First-principles data

According to DFT (PBE), ordered Ga0.5Al0.5P0.75As0.25 (space group R3m) has a shear modulus (Hill average) of 46.73 GPa, a Young's modulus (Hill average) of 116.3 GPa, an elastic constant C11 of 146.6 GPa, an elastic constant C12 of 45.14 GPa and an elastic constant C13 of 35.87 GPa.
At the SevenNet-l3i5 (machine-learned potential) level, SrRuSe3 (space group Pm-3m) shows a shear modulus (Hill average) of 4.48 GPa, a Young's modulus (Hill average) of 13.11 GPa, an elastic constant C11 of 63.71 GPa, an elastic constant C12 of 59.39 GPa, an elastic constant C44 of 7.26 GPa and a Poisson's ratio (Hill average) of 0.464.
At the SevenNet-l3i5 (machine-learned potential) level, PdNi3Si4 (space group Pm) shows a shear modulus (Hill average) of 43.39 GPa and a Young's modulus (Hill average) of 119.6 GPa.
At the PET-OMat-S (machine-learned potential) level, HfNb3N4 (space group C2/m) shows a shear modulus (Hill average) of 159.4 GPa, a Young's modulus (Hill average) of 406.9 GPa, a highest zone-centre vibration of the computed cell of 641.0 cm⁻¹, an energy relative to the Imm2 order of -1.600 meV/atom, a Poisson's ratio (Hill average) of 0.276 and a longitudinal speed of sound in a polycrystal of 7.330 km/s.
According to PET-OMAD-S (machine-learned potential), zinc-blende gallium bismide has a shear modulus (Hill average) of 15.13 GPa, a Young's modulus (Hill average) of 40.22 GPa, an elastic constant C11 of 50.71 GPa, an elastic constant C12 of 33.31 GPa, an elastic constant C44 of 21.92 GPa and a Poisson's ratio (Hill average) of 0.329.
According to MACE-MPA-0 (machine-learned potential), Ga5NP4 (space group R3m) has a shear modulus (Hill average) of 39.03 GPa, a Young's modulus (Hill average) of 101.1 GPa, an elastic constant C11 of 134.5 GPa, an elastic constant C12 of 58.94 GPa, an elastic constant C13 of 47.86 GPa and an elastic constant C33 of 160.3 GPa.
At the Stillinger-Weber (force field) level, Cd6S2Se3Te (space group P31m) shows a shear modulus (Hill average) of 31.79 GPa, a Young's modulus (Hill average) of 79.69 GPa, an elastic constant C11 of 98.20 GPa, an elastic constant C12 of 34.01 GPa, an elastic constant C13 of 29.63 GPa and an elastic constant C33 of 102.1 GPa.
According to GFN1-xTB (tight binding), Ga7P5As2 (space group R3m) has a shear modulus (Hill average) of 35.22 GPa, a Young's modulus (Hill average) of 89.65 GPa, an elastic constant C11 of 118.4 GPa, an elastic constant C12 of 43.94 GPa, an elastic constant C13 of 35.28 GPa and an elastic constant C33 of 125.8 GPa.
According to PET-OMat-S (machine-learned potential), CoSn (space group Pm-3m) has a shear modulus (Hill average) of 17.12 GPa, a Young's modulus (Hill average) of 48.95 GPa, an elastic constant C11 of 138.9 GPa, an elastic constant C12 of 103.6 GPa, an elastic constant C44 of 16.77 GPa and a Poisson's ratio (Hill average) of 0.429.
According to MACE-MPA-0 (machine-learned potential), KScZr2O6 (space group Amm2) has a shear modulus (Hill average) of 30.82 GPa, a Young's modulus (Hill average) of 85.22 GPa, a Poisson's ratio (Hill average) of 0.383, a longitudinal speed of sound in a polycrystal of 6.304 km/s, a transverse speed of sound in a polycrystal of 2.749 km/s and an elastic Debye temperature of 376.8 K.
At the PET-OMat-S (machine-learned potential) level, NaCl-type lanthanum monoantimonide shows a shear modulus (Hill average) of 26.27 GPa, a Young's modulus (Hill average) of 66.96 GPa, an elastic constant C11 of 120.3 GPa, an elastic constant C12 of 14.11 GPa and an elastic constant C44 of 15.70 GPa.
According to MACE-MPA-0 (machine-learned potential), La3Y3TaNbS14 (space group P1) has a shear modulus (Hill average) of 22.70 GPa, a Young's modulus (Hill average) of 59.80 GPa, a Poisson's ratio (Hill average) of 0.317, a longitudinal speed of sound in a polycrystal of 4.366 km/s, a transverse speed of sound in a polycrystal of 2.260 km/s and an elastic Debye temperature of 261.6 K.